[r2SCAN] monoclinic TaCoTe3 [P21/m, monoclinic] (remark: the magnetic order is undecided): magnetic moment = 0.00 μB per atom
[r2SCAN+rVV10] Sr2CuN2 [I4/mmm]: bulk modulus = 78 GPa
[an optimally tuned hybrid (PBE-based)] Pb2Pa2O7 [P1]: tuned share of exact exchange at short range = 19.5 %, spread of the Wannier function that it's tuned on = 4.40 Å²
[r2SCAN] Pd3Bi2P [Cmc21]: bulk modulus = 104 GPa
[r2SCAN+rVV10] monoclinic Ge3TeSe2 [Cm, monoclinic]: density = 5.66 g/cm³, energy above competing phases = 55 meV/atom, cohesive energy = 3.48 eV/atom
[r2SCAN] tetragonal Mo2VTi2 [I4/mmm, tetragonal]: volume = 15.6 Å³ per atom
[band alignment in G0W0 (on r2SCAN's bands)] Sb4Te3Se3 [Cm], (100) surface (remark: from the mean of two unlike faces): ionisation energy by G0W0 = 5.08 eV, electron affinity by G0W0 at the most stable face = 5.03 eV
[PBEsol] Ta3Nb5 [P4/mmm]: volume = 17.6 Å³ per atom
[r2SCAN] tetragonal W8Ti [I4/mmm, tetragonal]: magnetic moment = 0.00 μB per atom
[r2SCAN+rVV10] rhombohedral Pt3Se4 [R-3m, rhombohedral]: density = 10.67 g/cm³, energy above competing phases = 24 meV/atom, cohesive energy = 4.52 eV/atom, states at Fermi level = 0.31 per eV per atom
[r2SCAN+U+rVV10] (110)-oriented monoclinic Ti5Ni3Li4O16 surface [Cm, monoclinic] (remark: may be polar): surface energy = 1.08 J/m²
[r2SCAN] MgSiO3 post-perovskite [Cmcm]: density = 4.11 g/cm³, energy above competing phases = 249 meV/atom, cohesive energy = 5.79 eV/atom; vs measured: MgSiO3 (enstatite, Pbca): density = 3.2 g/cm³ (approximate value)